DFT results

At the PBEsol level, Ti5N4 (I4/m) (at the lattice parameters of Hf5N4) shows a density of states within about 0.2 eV of the Fermi level of 0.521 states/eV per atom. According to LDA, VRuCoCd (P4mm) has a density of states within about 0.2 eV of the Fermi level of 0.542 states/eV per atom. According to PBEsol, Hf2V3Os (R-3m) (remark: doubtful: the average over energy may be far from the value at the Fermi level itself, and can even change the other way) has a density of states within about 0.2 eV of the Fermi level of 0.927 states/eV per atom. At the mBEEF level, CoAl2Sn2 (C2/m) shows a density of states within about 0.2 eV of the Fermi level of 0.395 states/eV per atom. At the LDA level, YWO4 (Cmmm) shows a density of states within about 0.2 eV of the Fermi level of 0.422 states/eV per atom. According to HSE12s+SOC, Ta3W (Immm) has a density of states within about 0.2 eV of the Fermi level of 0.783 states/eV per atom and a mean Fermi velocity of 5.262 10⁵ m/s. At the r²SCAN+rVV10 level, Ru3Te4 (R-3m) shows a density of states within about 0.2 eV of the Fermi level of 0.738 states/eV per atom. At the TASK level, Ni5GaSe2 (I4/mmm) ((001) biaxial strain, ε_∥ = -3%, ε_⊥ = 0) shows a density of states within about 0.2 eV of the Fermi level of 0.465 states/eV per atom. According to AM05, In3N2As (I4/mmm) has a density of states within about 0.2 eV of the Fermi level of 0.278 states/eV per atom. At the PBEsol level, delta2-MoN (applied [11-20]–[1-100] shear of +3.6%) shows a density of states within about 0.2 eV of the Fermi level of 0.469 states/eV per atom, a mean Fermi velocity of 6.895 10⁵ m/s, an energy relative to the unstrained cell of 7.636 meV/atom and a shear stress of 7.028 GPa. According to WC, NbV5 (P-3m1) (+1% [0001] uniaxial strain) has a density of states within about 0.2 eV of the Fermi level of 1.683 states/eV per atom. According to PBEsol, Zr3TiAs4 (P3m1) has a density of states within about 0.2 eV of the Fermi level of 0.335 states/eV per atom. According to r²SCAN, Heusler Ni2FeAl has a density of states within about 0.2 eV of the Fermi level of 0.793 states/eV per atom, a mean Fermi velocity of 3.640 10⁵ m/s, a spin polarisation near the Fermi level of -57.98 % and a largest spin moment on one atom of 3.254 μB. According to LDA (VWN), HfTa4C3N (Cm) (+1% uniaxial strain along [100], other dimensions held) has a density of states within about 0.2 eV of the Fermi level of 0.441 states/eV per atom. According to LDA (VWN), Ni2AuZn (P4/mmm) (external pressure of 5 GPa) has a density of states within about 0.2 eV of the Fermi level of 1.115 states/eV per atom, a mean Fermi velocity of 2.525 10⁵ m/s and a largest spin moment on one atom of 0.000 μB. According to PBEsol, Mn2NiMoO6 (R3) (at 8 GPa) (remark: doubtful: it relaxed to a cell whose proportions differ from the given one's by over 8%) has a density of states within about 0.2 eV of the Fermi level of 0.505 states/eV per atom, a spin polarisation near the Fermi level of -64.58 % and a largest spin moment on one atom of 1.920 μB. At the PBEsol level, MnNi2InN (P4/mmm) (remark: doubtful) shows a density of states within about 0.2 eV of the Fermi level of 0.745 states/eV per atom, a spin polarisation near the Fermi level of 4.04 % and a largest spin moment on one atom of 1.891 μB. At the r²SCAN+D3(BJ) level, GaBiSe2Te (P3m1) ((0001) plane strained biaxially by +1.6%) shows a density of states within about 0.2 eV of the Fermi level of 0.047 states/eV per atom, an energy relative to the unstrained cell of 3.895 meV/atom and a mean in-plane stress, positive in tension of 1.448 GPa. At the PBEsol level, Zr2C (P-3m1) shows a density of states within about 0.2 eV of the Fermi level of 0.694 states/eV per atom, a mean Fermi velocity of 2.873 10⁵ m/s, a shear modulus (Hill average) of 53.53 GPa, a Young's modulus (Hill average) of 139.8 GPa, an elastic constant C11 of 288.5 GPa and an elastic constant C12 of 51.41 GPa. According to PBEsol, Bi2O2Te (I4/mmm) (+0.5% [110] uniaxial strain) has a density of states within about 0.2 eV of the Fermi level of 0.058 states/eV per atom, an energy relative to the unstrained cell of 0.175 meV/atom and a uniaxial stress, positive in tension of 0.682 GPa. According to OFR2, PtSn4-type IrSn4 has a density of states within about 0.2 eV of the Fermi level of 0.391 states/eV per atom. According to HSE06, HfSb (P213) has a density of states within about 0.2 eV of the Fermi level of 0.304 states/eV per atom, a shear modulus (Hill average) of 65.44 GPa, a Young's modulus (Hill average) of 166.2 GPa, an elastic constant C11 of 237.9 GPa, an elastic constant C12 of 61.32 GPa and an elastic constant C44 of 53.48 GPa. At the AM05 level, TiAu2 (I4/mmm) ((110) plane strained biaxially by -1.5%) (remark: doubtful: the smearing may have much effect on the result) shows a density of states within about 0.2 eV of the Fermi level of 0.707 states/eV per atom and a largest spin moment on one atom of 0.047 μB. At the SCAN+rVV10 level, In2GaS (Cmcm) ((010) plane strained biaxially by -3%) shows a density of states within about 0.2 eV of the Fermi level of 0.320 states/eV per atom. According to HSE06, Pt2CuAl4 (I4/mmm) has a density of states within about 0.2 eV of the Fermi level of 0.228 states/eV per atom. At the PBEsol level, Cr3C2 (P4/mbm) (remark: doubtful: the cell's symmetry or starting geometry may have kept it from a lower structure) shows a density of states within about 0.2 eV of the Fermi level of 0.930 states/eV per atom. According to HSE06, Sn2C (Fm-3m) has a density of states within about 0.2 eV of the Fermi level of 0.195 states/eV per atom and a mean Fermi velocity of 9.548 10⁵ m/s. At the TM level, NiAgPd2In2 (P3m1) ((11-20) plane strained biaxially by -2%) shows a density of states within about 0.2 eV of the Fermi level of 0.439 states/eV per atom. At the MS-PBEl level, Pb2CdTe3 (I4/mmm) shows a density of states within about 0.2 eV of the Fermi level of 0.143 states/eV per atom. At the OFR2 level, SbAl3N2P2 (P3m1) shows a density of states within about 0.2 eV of the Fermi level of 0.194 states/eV per atom. According to r²SCAN, Ti4Mn (I4/m) has a density of states within about 0.2 eV of the Fermi level of 1.114 states/eV per atom. According to LDA, Pd3Ag2Sb (Cmmm) has a density of states within about 0.2 eV of the Fermi level of 0.445 states/eV per atom.